Computed values

Formula & Space group & Theory & Result \\
\hline
Pd5Se & C2/m & DFT-r2SCAN & closest Pd–Se contact distance 2.46 Å \\
triclinic Ag$_3$SeS & P-1 & DFT-r2SCAN & closest Ag–S contact distance 2.39 Å; closest Ag–Se contact distance 2.49 Å \\
Hf2FeCo3 & R-3m & DFT-r2SCAN & closest Fe–Co contact distance 2.43 Å; closest Hf–Co contact distance 2.82 Å \\
tetragonal LaCu$_2$InGe & P4/nmm & DFT-r2SCAN & closest Cu–Ge contact distance 2.39 Å; closest Cu–In contact distance 2.69 Å; closest La–Cu contact distance 3.20 Å \\
hexagonal Ca$_3$PdAl$_3$Si$_2$ & P-62m & DFT-r2SCAN & closest Al–Si contact distance 2.69 Å; closest Pd–Al contact distance 2.73 Å; closest Ca–Pd contact distance 2.92 Å \\
tetragonal LaCoRhGe$_2$ & I-4m2 & DFT-r2SCAN & closest Co–Ge contact distance 2.42 Å; closest Rh–Ge contact distance 2.42 Å; closest La–Ge contact distance 3.28 Å \\
monoclinic TlNBr & P2$_1$/c & r²SCAN+rVV10 & minimum N–N interatomic distance 1.09 Å; closest Tl–Br contact distance 3.07 Å \\
tetragonal Ta$_8$Nb$_{21}$ & I4/m & DFT-r2SCAN & minimum Nb–Nb interatomic distance 2.85 Å; closest Ta–Nb contact distance 2.85 Å \\